Simulation summary

CsPa2O6 [Fd-3m] by r2SCAN meta-GGA => reflectance (λ = 450 nm) 7 %, reflectance (λ = 550 nm) 5 %, reflectance (λ = 633 nm) 6 %, reflectance (λ = 650 nm) 7 %
CuTi₄C₂ [Cmcm, #63] by r2SCAN meta-GGA => reflectance (λ = 450 nm) 43 %, reflectance (λ = 550 nm) 42 %, reflectance (λ = 633 nm) 44 %, reflectance (λ = 650 nm) 45 %
TiRhIrPt [Pmmm] by r2SCAN meta-GGA => reflectance (λ = 450 nm) 68 %, reflectance (λ = 550 nm) 64 %, reflectance (λ = 633 nm) 65 %, reflectance (λ = 650 nm) 65 %
In₃PdIr₂Y₃ [P-62m, #189] by r2SCAN meta-GGA => reflectance (λ = 450 nm) 50 %, reflectance (λ = 550 nm) 50 %, reflectance (λ = 633 nm) 46 %, reflectance (λ = 650 nm) 46 %
ZrMgLa₂ [P4/mmm, #123] by r2SCAN meta-GGA => reflectance (λ = 450 nm) 63 %, reflectance (λ = 550 nm) 69 %, reflectance (λ = 633 nm) 72 %, reflectance (λ = 650 nm) 72 %
Ga₂AgSe₄ [P-42m, #111] by r2SCAN+rVV10 => reflectance (λ = 450 nm) 19 %, reflectance (λ = 550 nm) 15 %, reflectance (λ = 633 nm) 14 %, reflectance (λ = 650 nm) 14 %
GaRh₅Ta₂ [Pbam, #55] by r2SCAN meta-GGA => reflectance (λ = 450 nm) 55 %, reflectance (λ = 550 nm) 55 %, reflectance (λ = 633 nm) 54 %, reflectance (λ = 650 nm) 54 %
InAgCa₄N₂ [Amm2, #38] by r2SCAN meta-GGA => reflectance (λ = 450 nm) 37 %, reflectance (λ = 550 nm) 42 %, reflectance (λ = 633 nm) 44 %, reflectance (λ = 650 nm) 44 %
GaCuPd₄ [Cmmm, #65] by r2SCAN meta-GGA => reflectance (λ = 450 nm) 52 %, reflectance (λ = 550 nm) 58 %, reflectance (λ = 633 nm) 64 %, reflectance (λ = 650 nm) 65 %
ZnIn2Ga8 [P4/mmm] by r2SCAN meta-GGA => reflectance (λ = 450 nm) 86 %, reflectance (λ = 550 nm) 84 %, reflectance (λ = 633 nm) 86 %, reflectance (λ = 650 nm) 86 %
Sr3Mg7Pd4 [C2/m] by r2SCAN meta-GGA => reflectance (λ = 450 nm) 61 %, reflectance (λ = 550 nm) 73 %, reflectance (λ = 633 nm) 76 %, reflectance (λ = 650 nm) 76 %
HgRu₄Sc₅ [P4/mmm, #123] by r2SCAN meta-GGA => reflectance (λ = 450 nm) 40 %, reflectance (λ = 550 nm) 44 %, reflectance (λ = 633 nm) 41 %, reflectance (λ = 650 nm) 40 %
GaAu₈Y₂ [Immm, #71] by r2SCAN meta-GGA => reflectance (λ = 450 nm) 57 %, reflectance (λ = 550 nm) 63 %, reflectance (λ = 633 nm) 65 %, reflectance (λ = 650 nm) 65 %
ZnPtIrMg [F-43m, #216] by r2SCAN meta-GGA => reflectance (λ = 450 nm) 56 %, reflectance (λ = 550 nm) 59 %, reflectance (λ = 633 nm) 62 %, reflectance (λ = 650 nm) 62 %
Zr5Pb3Ge [P63/mcm] by r2SCAN meta-GGA => reflectance (λ = 450 nm) 45 %, reflectance (λ = 550 nm) 48 %, reflectance (λ = 633 nm) 52 %, reflectance (λ = 650 nm) 52 %
IrLaCa₂ [Cmcm, #63] by r2SCAN+rVV10 => reflectance (λ = 450 nm) 44 %, reflectance (λ = 550 nm) 48 %, reflectance (λ = 633 nm) 51 %, reflectance (λ = 650 nm) 52 %
Ta₂ScC₂ [C2/c, #15] by r2SCAN meta-GGA => reflectance (λ = 450 nm) 41 %, reflectance (λ = 550 nm) 46 %, reflectance (λ = 633 nm) 51 %, reflectance (λ = 650 nm) 52 %
Nb5IrPt4 [P4/mmm] by r2SCAN meta-GGA => reflectance (λ = 450 nm) 57 %, reflectance (λ = 550 nm) 62 %, reflectance (λ = 633 nm) 62 %, reflectance (λ = 650 nm) 62 %
CaMg2Zn [P4/nmm] by r2SCAN meta-GGA => reflectance (λ = 450 nm) 77 %, reflectance (λ = 550 nm) 83 %, reflectance (λ = 633 nm) 81 %, reflectance (λ = 650 nm) 81 %
SrGaGe [P-6m2] by r2SCAN meta-GGA => reflectance (λ = 450 nm) 45 %, reflectance (λ = 550 nm) 38 %, reflectance (λ = 633 nm) 30 %, reflectance (λ = 650 nm) 30 %
LaAgBiO [P4/nmm] by r2SCAN meta-GGA => reflectance (λ = 450 nm) 38 %, reflectance (λ = 550 nm) 21 %, reflectance (λ = 633 nm) 20 %, reflectance (λ = 650 nm) 21 %
Ir₃MgSr₂Sb₄ [P-4m2, #115] by r2SCAN meta-GGA => reflectance (λ = 450 nm) 26 %, reflectance (λ = 550 nm) 35 %, reflectance (λ = 633 nm) 46 %, reflectance (λ = 650 nm) 47 %
GaHfTe [P4/nmm] by r2SCAN meta-GGA => reflectance (λ = 450 nm) 40 %, reflectance (λ = 550 nm) 35 %, reflectance (λ = 633 nm) 34 %, reflectance (λ = 650 nm) 35 %
Ir₂Rh₃ [P2₁/m, #11] by r2SCAN meta-GGA => reflectance (λ = 450 nm) 77 %, reflectance (λ = 550 nm) 80 %, reflectance (λ = 633 nm) 80 %, reflectance (λ = 650 nm) 80 %